Calculated properties

Q: What does transition-state theory on optB88-vdW//r2SCAN+rVV10 (no better than guessing on published processes) give for the initial uptake of bis(ethylcyclopentadienyl)ruthenium after the inhibitor aniline (100 Pa; a layer with a one-molecule gap in each cell wherever it stays) on bare Ru(0001) versus amorphous Al2O3 with 7.2 OH per nm² (precursor at 10 Pa) (remark: r2SCAN+rVV10 missed its lab check on sticking probabilities; first steps on ideal surfaces, not a film's selectivity; one patch of a glass that a learned potential made; the limits are for a further step that takes 1 s or no time; the slab has a lower form; this approach missed its lab check on selectivity; uptake on Ru(0001) may be too high)?
A: The minimum log10 ratio of the uptake rate on Ru(0001) to that on Al<sub>2</sub>O<sub>3</sub> at 150 °C is 0.0 and the upper limit of log10 of the uptake rate on Ru(0001) over that on Al<sub>2</sub>O<sub>3</sub> at 150 °C is 14.1.